SrPbS2 (space group P4/mmm) by r²SCAN+rVV10 shifted to the HSE06 gap -> RI (long-wavelength limit) 2.93, high-frequency dielectric constant 8.61, index of refraction at 589 nm 3.53, static electronic birefringence 0.027, Δn(589 nm) 0.025, photon energy hν at the 1 per micron onset of direct absorption 1.52 eV
Al2VF9 (space group P-3m1, trigonal) by r²SCAN+U -> site-resolved magnetic moment (V) 1.54 μ_B
KMnThSe4 (space group P21/m, monoclinic) by r²SCAN+rVV10 -> electric field gradient Vzz at K -1.12 ×10²¹ V/m², asymmetry parameter of the electric field gradient at K 0.82, K quadrupolar coupling magnitude 1.63 MHz, highest zero-field quadrupole resonance frequency of the K nuclei 0.903 MHz, electric field gradient Vzz at Mn 5.57 ×10²¹ V/m², asymmetry parameter of the electric field gradient at Mn 0.87
SrOsCl6 (space group R-3m, rhombohedral) by HSE -> calculated Eg 1.64 eV
C6H20FeN14O8 (space group P-1, triclinic) by r²SCAN+rVV10 -> valence band edge splitting ΔEv between spin channels 1.48 eV, opposite-spin conduction band edge above the CBM 0.20 eV
Na3MnAs2 (space group Ibam, orthorhombic) by r²SCAN -> Fermi-level DOS projected onto Mn 3d orbitals (per eV per Mn atom) 0.20, Fermi-level DOS projected onto As 4s orbitals (per eV per As atom) 0.010, Fermi-level DOS projected onto As 4p orbitals (per eV per As atom) 0.48
GdScGeH (space group I4/mmm, tetragonal) by r²SCAN (remark: metallic, and in good metals electrons carry most of the heat) -> ratio of bulk modulus to shear modulus 1.32, longitudinal wave speed cL 4.93 km s⁻¹, transverse wave speed cT 3.02 km s⁻¹, average sound velocity 3.34 km s⁻¹, Debye characteristic temperature 380 K, theoretical minimum κL 0.89 W m-1 K-1
ZrRu6Ga5 (space group Cmmm, orthorhombic) by r²SCAN -> electric field gradient Vzz at Zr -0.50 ×10²¹ V/m², asymmetry parameter of the electric field gradient at Zr 0.44, Zr quadrupolar coupling magnitude 2.14 MHz, highest zero-field quadrupole resonance frequency of the Zr nuclei 0.621 MHz
ZnMnF6 (space group P-31c) by r²SCAN+U -> minimum Mn–F interatomic distance 1.81 Å, minimum Zn–F interatomic distance 2.02 Å
Rb3InS3 (space group C2/m, monoclinic) by r²SCAN+rVV10 -> rubidium 4p occupation number per atom 6.0, DOS-weighted average of E − E_VBM over occupied Rb 4p states -10.11 eV, indium 5s occupation number per atom 0.9, DOS-weighted average of E − E_VBM over occupied In 5s states -5.54 eV, indium 5p occupation number per atom 1.7, sulfur 3p occupation number per atom 5.1
MnIn2F4 (space group I4/mmm, tetragonal) by r²SCAN+U shifted to the HSE06 gap -> no(589 nm) 2.10, RI at 589 nm (along c) 2.09
TlBaClF4 (space group C2/m, monoclinic) by r²SCAN -> CBM effective mass 1.10 m_e